Computed values

WMoS2Se2 (Pm, monoclinic), +1.5% uniaxial strain parallel to [100] by SevenNet-l3i5+D3(BJ) (machine-learned potential) -> energy relative to the unstrained structure 1.718 meV atom⁻¹, uniaxial stress (+ tensile, − compressive) 2.005 GPa
Rb4Au7Sn2 (R-3m, rhombohedral), (11-20) biaxial strain, ε = +0.75% by PET-OMAD-S (machine-learned potential) -> energy relative to the unstrained structure 0.479 meV atom⁻¹, average in-plane normal stress (+ tensile, − compressive) 0.363 GPa
alane (R-3c, rhombohedral), (10-10) biaxial strain, ε = -1.5% by revPBE -> energy relative to the unstrained structure 2.358 meV atom⁻¹, average in-plane normal stress (+ tensile, − compressive) -1.554 GPa
cadmium telluride, +2.4% uniaxial strain parallel to [001] by AM05 -> energy relative to the unstrained structure 1.499 meV atom⁻¹, uniaxial stress (+ tensile, − compressive) 0.639 GPa
diaboleite (H4Pb2CuO4Cl2), (001) biaxial strain, ε = -2% by CHGNet 0.3.0 (machine-learned potential) -> energy relative to the unstrained structure 2.324 meV atom⁻¹, average in-plane normal stress (+ tensile, − compressive) -1.153 GPa
scandium tantalate (Pc, monoclinic), +2% biaxial strain parallel to (010), zero out-of-plane strain by SevenNet-0 (machine-learned potential) -> energy relative to the unstrained structure 6.337 meV atom⁻¹, average in-plane normal stress (+ tensile, − compressive) 4.036 GPa
gallium nitride, -1% uniaxial strain parallel to [0001] by PBE -> energy relative to the unstrained structure 1.195 meV atom⁻¹, uniaxial stress (+ tensile, − compressive) -3.289 GPa
Mg2CdIn2SiO8 (Cm, monoclinic), (001) biaxial strain, ε = +0.8% by PET-OMAD-S (machine-learned potential) -> energy relative to the unstrained structure 0.996 meV atom⁻¹, average in-plane normal stress (+ tensile, − compressive) 1.682 GPa
Si6C5Ge (Cm, monoclinic), (001) biaxial strain, ε = +2.4% by PBE (remark: doubtful) -> energy relative to the unstrained structure 15.68 meV atom⁻¹
TiSnPt2S8 (C2/m, monoclinic), (001) biaxial strain, ε = +2.4% by MACE-MPA-0 (machine-learned potential) -> energy relative to the unstrained structure 5.733 meV atom⁻¹, average in-plane normal stress (+ tensile, − compressive) 1.716 GPa
SnPt2S6 (P-3m1), -1% biaxial strain in the (0001) plane by PBE+D3(BJ) -> energy relative to the unstrained structure 2.463 meV atom⁻¹, average in-plane normal stress (+ tensile, − compressive) -2.044 GPa
Pb2Cd2SnTe5 (R3m, rhombohedral), (0001) biaxial strain, ε = +1.5% by PET-OMat-S (machine-learned potential) -> energy relative to the unstrained structure 2.331 meV atom⁻¹, average in-plane normal stress (+ tensile, − compressive) 0.774 GPa
AlBNP (P-6m2, hexagonal), +1% uniaxial strain parallel to [11-20] by PBE+D3(BJ) -> energy relative to the unstrained structure 1.649 meV atom⁻¹, uniaxial stress (+ tensile, − compressive) 3.740 GPa
InGaAl2P4 (Cm), -4.5% biaxial strain in the (001) plane by PET-OMat-S (machine-learned potential) -> energy relative to the unstrained structure 39.38 meV atom⁻¹, average in-plane normal stress (+ tensile, − compressive) -6.576 GPa
LaLuO3 (C2/m), +1.5% uniaxial strain along [010] by MACE-MPA-0 (machine-learned potential) -> energy relative to the unstrained structure 0.979 meV atom⁻¹, uniaxial stress (+ tensile, − compressive) 1.431 GPa
SiBr4 (P21/c), -1.5% uniaxial strain along [001] by rev-vdW-DF2 -> energy relative to the unstrained structure 0.472 meV atom⁻¹, uniaxial stress (+ tensile, − compressive) -0.190 GPa